DFT results

Within rev-vdW-DF2//r2SCAN+rVV10, the reaction O-H* + O-Mo(NtBu)2(NMe2)* → (O)2Mo(NtBu)2* + HNMe2 (later ligand exchange; following O-H* + Mo(NtBu)2(NMe2)2 → O-Mo(NtBu)2(NMe2)* + HNMe2; the grafted Mo is bonded to one O of the surface) on a-SiO₂ with 4.1 OH/nm² (surface cell area 1.45 nm²) (remark: r2SCAN+rVV10 missed its lab check on barriers; may be largely strain; one patch of a glass that a learned potential made) is found to have an activation energy E_a of 0.53 eV, a ΔE‡_rev (adsorbed products) of 0.49 eV and an overall activation energy, largest rise from any state to a later one, with desorption included of 0.70 eV.

Within RPBE//r2SCAN+rVV10, the reaction PH3(g) → PH2* + H* (dissociative adsorption) at the two atoms of the upper terrace's last dimer (bare Si and bare Si) on 2×1-reconstructed Si(001) with rebonded SB steps, otherwise H-terminated (surface cell area 4.73 nm²) (remark: r2SCAN+rVV10 missed its lab check on barriers) is found to have a surface reaction barrier from the adsorbed reactant, E_act of 0.52 eV, a transition-state energy relative to the separated reactants of 0.00 eV and a barrier for the reverse reaction of 1.87 eV.

Within HSE06-D3(BJ)//r2SCAN+rVV10 with a ωB97M-V cluster correction, the etch step (*N)2(*NH)Si(CF3) + HF(g) → (*N)2SiF(CF3) + *NH2 (HF breaking the Si-N back bond (to *NH)) on β-Si3N4(0001) with 6.0 NH2 and 6.0 NH per nm² (1.50 nm² cell) (remark: r2SCAN+rVV10 missed its lab check on barriers; a higher saddle may lie on the way) is found to have an E(TS) − E(adsorbed reactants) of 1.98 eV, a transition-state energy relative to the separated reactants of 1.35 eV and a reverse barrier from an intermediate of 0.53 eV.